Formula  Symmetry  Functional  ΔHf [eV atom⁻¹]
YbNi2P2  I4/mmm, #139  r2SCAN meta-GGA  -1.04